1. ordered Hf₀.₅Zr₀.₅O₂ (Pc, monoclinic), complex formed by F replacing O and F replacing O, polar orthorhombic phase, Hf and Zr in alternate (001) planes, charge -1, spin 1/2, on the O site with 1 Hf and 2 Zr at a mean 2.11 Å and the O site with 1 Hf and 2 Zr at a mean 2.11 Å, about C1 symmetry, nucleus: F with 1 Hf at 2.19 Å, 2 Zr at 2.20 to 2.34 Å and 1 O at 2.49 Å, part of the defect, 2.2 Å from the atom with the most spin: PBEsol on HSE06 geometries (remark: this charge is never the stable one) net spin on the atom (in its Voronoi cell) 0.053 electrons
2. alpha-quartz SiO2 (P3221), F on O's site next to Hf on Si's site, charge 0, spin 1/2, about C1 symmetry, nucleus: Si with 3 O at 1.61 to 1.62 Å, with the most spin: PBEsol on HSE06 geometries (remark: this charge is never the stable one) net spin on the atom (in its Voronoi cell) 0.444 electrons